## LuScAl2O6 (space group P21/m)
hybrid DFT (HSE06) results
net moment: 0.00 μB per atom

## Ti3Te2O12 (space group P312)
hybrid DFT (HSE06) results
calculated band gap: 3.73 eV

## Tl4Au3Te4 (space group C2/m), (100) surface
r2SCAN+rVV10 results
surface energy: 0.24 J/m²

## Zr8ON8 (space group R3m)
DFT (r2SCAN) results
mean surface energy of the equilibrium shape: 0.66 J/m²
share of the equilibrium shape on its main form of face: 77 %
flatness of the equilibrium shape: 6.29
elongation of the equilibrium shape: 1
sphericity of the equilibrium shape: 0.55
formation energy of a 5 nm particle: -1.906 eV per atom

## CaRh3Ga2 (space group P6/mmm)
DFT (r2SCAN) results
shear modulus: 66 GPa
Young's modulus: 172 GPa

## Ti2Ru3O10 (space group Cmmm)
DFT (r2SCAN) results
density: 5.90 g/cm³
energy above competing phases: 24 meV/atom
cohesive energy: 5.80 eV/atom
states at Fermi level: 0.24 per eV per atom

## KHf20HTe8 (space group Pm)
DFT (r2SCAN) results
net moment: 0.00 μB per atom

## SmAgTe2 (space group P-421m)
hybrid DFT (HSE06) results
remark: 4f levels left out
calculated least direct gap: 1.47 eV
calculated band gap with spin-orbit coupling: 1.37 eV